First-principles data

Within r²SCAN, cadmium metagermanate perovskite (No. 62) is found to have an electric field gradient (EFG) Vzz at cadmium nuclei of -6.60 ×10²¹ V/m², an EFG asymmetry parameter η at the Cd site of 0.27, an electric field gradient (EFG) Vzz at germanium nuclei of -1.34 ×10²¹ V/m², an EFG asymmetry parameter η at the Ge site of 0.49, an unsigned quadrupole coupling constant (QCC) of Ge of 6.33 MHz and a highest nuclear quadrupole resonance frequency of germanium of 1.03 MHz.
Within r²SCAN, HfTiCAs (No. 164) is found to have an electric field gradient (EFG) Vzz at hafnium nuclei of -1.17 ×10²¹ V/m², an EFG asymmetry parameter η at the Hf site of 0.00, an unsigned quadrupole coupling constant (QCC) of Hf of 95.2 MHz, a highest nuclear quadrupole resonance frequency of hafnium of 20.4 MHz, an electric field gradient (EFG) Vzz at titanium nuclei of -0.48 ×10²¹ V/m² and an EFG asymmetry parameter η at the Ti site of 0.00.
Within r2SCAN+rVV10, BaYCuTe₃ (No. 63) is found to have an electric field gradient (EFG) Vzz at copper nuclei of -0.60 ×10²¹ V/m², an EFG asymmetry parameter η at the Cu site of 0.89, an unsigned quadrupole coupling constant (QCC) of Cu of 3.21 MHz and a highest nuclear quadrupole resonance frequency of copper of 1.81 MHz.
Within r²SCAN, La₃MgAg (No. 63) is found to have an electric field gradient (EFG) Vzz at magnesium nuclei of -0.28 ×10²¹ V/m², an EFG asymmetry parameter η at the Mg site of 0.11, an unsigned quadrupole coupling constant (QCC) of Mg of 1.34 MHz and a highest nuclear quadrupole resonance frequency of magnesium of 0.401 MHz.
BiIn₂MoO₈ (No. 65) was studied in r²SCAN, where its electric field gradient (EFG) Vzz at bismuth nuclei equals -40.5 ×10²¹ V/m², its EFG asymmetry parameter η at the Bi site equals 0.45, its unsigned quadrupole coupling constant (QCC) of Bi equals 414 MHz, its highest nuclear quadrupole resonance frequency of bismuth equals 67.8 MHz, its electric field gradient (EFG) Vzz at indium nuclei equals -7.11 ×10²¹ V/m² and its EFG asymmetry parameter η at the In site equals 0.42.
Within r²SCAN, Ag14InSb (Amm2) is found to have an electric field gradient (EFG) Vzz at indium nuclei of 4.29 ×10²¹ V/m², an EFG asymmetry parameter η at the In site of 0.75, an unsigned quadrupole coupling constant (QCC) of In of 80.1 MHz, a highest nuclear quadrupole resonance frequency of indium of 12.7 MHz, an electric field gradient (EFG) Vzz at antimony nuclei of -2.71 ×10²¹ V/m² and an EFG asymmetry parameter η at the Sb site of 0.78.
Within r2SCAN+rVV10, beta-GaSe (P63/mmc) is found to have an electric field gradient (EFG) Vzz at gallium nuclei of -8.46 ×10²¹ V/m², an EFG asymmetry parameter η at the Ga site of 0.00, an unsigned quadrupole coupling constant (QCC) of Ga of 35.0 MHz, a highest nuclear quadrupole resonance frequency of gallium of 17.5 MHz, an electric field gradient (EFG) Vzz at selenium nuclei of -10.1 ×10²¹ V/m² and an EFG asymmetry parameter η at the Se site of 0.00.
Within r²SCAN, Y₂FeRhGa₄ (No. 38) is found to have an electric field gradient (EFG) Vzz at iron nuclei of 3.05 ×10²¹ V/m², an EFG asymmetry parameter η at the Fe site of 0.71, an electric field gradient (EFG) Vzz at rhodium nuclei of 6.02 ×10²¹ V/m² and an EFG asymmetry parameter η at the Rh site of 0.70.
Within r²SCAN, BaCaGe3 (Cmcm) is found to have an electric field gradient (EFG) Vzz at barium nuclei of -3.05 ×10²¹ V/m², an EFG asymmetry parameter η at the Ba site of 0.02, an unsigned quadrupole coupling constant (QCC) of Ba of 17.4 MHz, a highest nuclear quadrupole resonance frequency of barium of 8.70 MHz, an electric field gradient (EFG) Vzz at calcium nuclei of 0.15 ×10²¹ V/m² and an EFG asymmetry parameter η at the Ca site of 0.20.
NaCuPuTeSe₂ (No. 11) was studied in r2SCAN+rVV10, where its electric field gradient (EFG) Vzz at sodium nuclei equals 0.62 ×10²¹ V/m², its EFG asymmetry parameter η at the Na site equals 0.10, its unsigned quadrupole coupling constant (QCC) of Na equals 1.55 MHz, its highest nuclear quadrupole resonance frequency of sodium equals 0.776 MHz, its electric field gradient (EFG) Vzz at copper nuclei equals -2.26 ×10²¹ V/m² and its EFG asymmetry parameter η at the Cu site equals 0.41.
Cu₂GeO₃ (No. 9) was studied in r²SCAN, where its electric field gradient (EFG) Vzz at germanium nuclei equals -8.31 ×10²¹ V/m², its EFG asymmetry parameter η at the Ge site equals 0.69, its unsigned quadrupole coupling constant (QCC) of Ge equals 39.4 MHz and its highest nuclear quadrupole resonance frequency of germanium equals 6.30 MHz.
Within r²SCAN, Y₃Mg₃PtCuZn (No. 174) is found to have an electric field gradient (EFG) Vzz at yttrium nuclei of 4.06 ×10²¹ V/m², an EFG asymmetry parameter η at the Y site of 0.06, an electric field gradient (EFG) Vzz at magnesium nuclei of -0.25 ×10²¹ V/m², an EFG asymmetry parameter η at the Mg site of 0.71, an unsigned quadrupole coupling constant (QCC) of Mg of 1.22 MHz and a highest nuclear quadrupole resonance frequency of magnesium of 0.339 MHz.
CaNiSb (No. 62) was studied in r²SCAN, where its electric field gradient (EFG) Vzz at calcium nuclei equals 0.57 ×10²¹ V/m², its EFG asymmetry parameter η at the Ca site equals 0.39, its unsigned quadrupole coupling constant (QCC) of Ca equals 0.563 MHz, its highest nuclear quadrupole resonance frequency of calcium equals 0.119 MHz, its electric field gradient (EFG) Vzz at nickel nuclei equals 2.48 ×10²¹ V/m² and its EFG asymmetry parameter η at the Ni site equals 0.60.
CaTiSeO₆ (No. 163) was studied in r²SCAN, where its electric field gradient (EFG) Vzz at calcium nuclei equals -1.37 ×10²¹ V/m², its EFG asymmetry parameter η at the Ca site equals 0.00, its unsigned quadrupole coupling constant (QCC) of Ca equals 1.35 MHz, its highest nuclear quadrupole resonance frequency of calcium equals 0.290 MHz, its electric field gradient (EFG) Vzz at titanium nuclei equals 3.25 ×10²¹ V/m² and its EFG asymmetry parameter η at the Ti site equals 0.00.
Within r2SCAN+rVV10, Na₄I₃Br (No. 13) is found to have an electric field gradient (EFG) Vzz at bromine nuclei of -1.19 ×10²¹ V/m², an EFG asymmetry parameter η at the Br site of 0.97, an unsigned quadrupole coupling constant (QCC) of Br of 8.86 MHz and a highest nuclear quadrupole resonance frequency of bromine of 5.08 MHz.
Within r2SCAN+rVV10, C₂₀H₃₄N₄O₄S₂ (No. 2) is found to have an electric field gradient (EFG) Vzz at sulfur nuclei of 17.4 ×10²¹ V/m², an EFG asymmetry parameter η at the S site of 0.83, an unsigned quadrupole coupling constant (QCC) of S of 29.2 MHz and a highest nuclear quadrupole resonance frequency of sulfur of 16.2 MHz.
Within r2SCAN+rVV10, C₂₂H₃₆N₂O₈S₂ (No. 2) is found to have an electric field gradient (EFG) Vzz at nitrogen nuclei of 1.84 ×10²¹ V/m², an EFG asymmetry parameter η at the N site of 0.10, an unsigned quadrupole coupling constant (QCC) of N of 0.908 MHz, a highest nuclear quadrupole resonance frequency of nitrogen of 0.703 MHz, an electric field gradient (EFG) Vzz at sulfur nuclei of -1.25 ×10²¹ V/m² and an EFG asymmetry parameter η at the S site of 0.24.
Within r²SCAN, BaYCu₂O₅ (No. 123) is found to have an electric field gradient (EFG) Vzz at barium nuclei of 10.9 ×10²¹ V/m², an EFG asymmetry parameter η at the Ba site of 0.00, an unsigned quadrupole coupling constant (QCC) of Ba of 62.0 MHz, a highest nuclear quadrupole resonance frequency of barium of 31.0 MHz, an electric field gradient (EFG) Vzz at yttrium nuclei of -1.73 ×10²¹ V/m² and an EFG asymmetry parameter η at the Y site of 0.00.
Ni₄IrPd₃ (No. 139) was studied in r²SCAN, where its electric field gradient (EFG) Vzz at nickel nuclei equals -3.81 ×10²¹ V/m², its EFG asymmetry parameter η at the Ni site equals 0.26, its unsigned quadrupole coupling constant (QCC) of Ni equals 14.9 MHz and its highest nuclear quadrupole resonance frequency of nickel equals 7.55 MHz.
Rb₆AgF₁₂ (No. 148) was studied in r²SCAN, where its electric field gradient (EFG) Vzz at rubidium nuclei equals 3.54 ×10²¹ V/m², its EFG asymmetry parameter η at the Rb site equals 0.99, its unsigned quadrupole coupling constant (QCC) of Rb equals 11.4 MHz, its highest nuclear quadrupole resonance frequency of rubidium equals 6.58 MHz, its electric field gradient (EFG) Vzz at silver nuclei equals 0.105 ×10²¹ V/m² and its EFG asymmetry parameter η at the Ag site equals 0.00.
Li₃Sr₂NbN₄ (No. 58) was studied in r²SCAN, where its electric field gradient (EFG) Vzz at niobium nuclei equals 6.48 ×10²¹ V/m², its EFG asymmetry parameter η at the Nb site equals 0.03, its unsigned quadrupole coupling constant (QCC) of Nb equals 50.1 MHz and its highest nuclear quadrupole resonance frequency of niobium equals 8.36 MHz.
Ba₂PdAu₆Si (No. 166) was studied in r²SCAN, where its electric field gradient (EFG) Vzz at barium nuclei equals 0.73 ×10²¹ V/m², its EFG asymmetry parameter η at the Ba site equals 0.00, its unsigned quadrupole coupling constant (QCC) of Ba equals 4.17 MHz, its highest nuclear quadrupole resonance frequency of barium equals 2.09 MHz, its electric field gradient (EFG) Vzz at palladium nuclei equals -5.91 ×10²¹ V/m² and its EFG asymmetry parameter η at the Pd site equals 0.00.
Sr₂Au₆ZnAl (No. 12) was studied in r²SCAN, where its electric field gradient (EFG) Vzz at strontium nuclei equals 2.02 ×10²¹ V/m², its EFG asymmetry parameter η at the Sr site equals 0.02, its unsigned quadrupole coupling constant (QCC) of Sr equals 14.9 MHz, its highest nuclear quadrupole resonance frequency of strontium equals 2.49 MHz, its electric field gradient (EFG) Vzz at zinc nuclei equals -6.04 ×10²¹ V/m² and its EFG asymmetry parameter η at the Zn site equals 0.08.
La₃RhPd₂Sn₃ (No. 189) was studied in r²SCAN, where its electric field gradient (EFG) Vzz at lanthanum nuclei equals 6.51 ×10²¹ V/m², its EFG asymmetry parameter η at the La site equals 0.36, its unsigned quadrupole coupling constant (QCC) of La equals 32.4 MHz, its highest nuclear quadrupole resonance frequency of lanthanum equals 6.85 MHz, its electric field gradient (EFG) Vzz at rhodium nuclei equals 3.04 ×10²¹ V/m² and its EFG asymmetry parameter η at the Rh site equals 0.00.